Calculated properties

According to vdW-DF2, MnCoPtNi (Pmmm, no. 47) has a formation energy from the elements of -0.18 eV/atom. At the DFT (PBEsol) level, WCoSi2 (P4/mmm) shows a near-Fermi-level density of states (DOS, window half-width ≈ 0.2 eV) of 0.746 states/eV per atom.